Computed values

Crystal & Symmetry & Method & Calculated band-gap energy [eV] \\
\hline
ZnMn2O6 & P-31m & r2SCAN+U+rVV10 & 0.00 \\
Mg8Sc15IrO32 & R-3m & r2SCAN0 & 5.37 \\
ordered CdTe0.5S0.5 & Pmc21 & G0W0 with spin-orbit coupling & 1.67 \\
ThGeS & I4/mmm & r2SCAN+rVV10 & 0.00 \\